Computed values

| compound | space group | functional | remark | ΔHf [eV atom⁻¹] |
|---|---|---|---|---|
| ordered MoGe0.5Si1.5 | P4mm | r2SCAN+SOC | - | -0.4 |
| Ca2YZn3 | P4/mmm | GGA-PBEsol | - | -0.3 |
| SrMg3S4 | Cmmm | BEEF-vdW | - | -1.6 |
| Sc2Ru3In | Cmmm | rev-vdW-DF2 | - | -0.3 |
| NaPS | P21/m | RPA@r2SCAN | - | -0.8 |
| Cd2Ge2AsP3 | C2 | GGA-PBEsol | - | -0.1 |
| FrK2F3 | P-3m1 | GGA-PBEsol | - | -2.6 |
| Gd2In | P63/mmc | GGA-PBEsol | - | -0.4 |
| Al4N3P | P-43m | r²SCAN | - | -1.1 |
| BaHOI | P63mc | GGA-PBEsol | - | -2.0 |
| Ti2In2N | R-3m | GGA-PBEsol | - | -0.9 |
| Zr2Ru3Si | R-3m | HSE | doubtful: it includes the strain energy of another functional's geometry | -0.7 |
| ZrSn2 | Cmcm | DFT-LDA | doubtful: it includes the strain energy of another functional's geometry | -0.5 |
| Mo3Ag | Immm | r²SCAN | - | 0.5 |
| Ti3ZnAl3Si2 | P-62m | r²SCAN | - | -0.4 |
| Ag2PtPd | P4/mmm | r²SCAN | - | 0.0 |
| Mg2AlSi | Amm2 | PET-OMat-S (machine-learned potential) | - | 0.0 |
| SnHg4Se5 | I-4 | r²SCAN | - | -0.2 |
| Ti2RuZn | P4/mmm | DFT-LDA | - | -0.5 |
| Sr4SeS2Te | Pmmm | GGA-PBEsol | - | -2.0 |
| ordered Na0.5Li0.5HgI3 | Cm | PET-MAD-S 1.6 (machine-learned potential) | - | -0.9 |
| Cd2Zn3S5 | Imm2 | r²SCAN | - | -0.9 |
| KMgAsCl6 | P312 | PBEsol+D3 | - | -1.5 |
| Nb2WAu2 | I4/mmm | r2SCAN-L | - | -0.1 |
| zircon-type ScVO4 | - | DFT-LDA | - | -3.2 |
| LaPtPdIn | R3m | PET-OMat-S (machine-learned potential) | - | -0.9 |
| La2AgSi3 | P-6m2 | DFT-LDA | doubtful: it includes the strain energy of another functional's geometry | -0.6 |
| TiRhCuSn | F-43m | DFT-LDA | - | -0.5 |
| AlGaO3 | Cmc2_1 | SCAN+rVV10 | - | -2.7 |
| KPN2 | Fd-3m | r²SCAN | - | -0.7 |
| CoAlRuCu | I4/mmm | GGA-PBEsol | - | -0.1 |
| K2InBiI6 | R3 | HSE | - | -1.0 |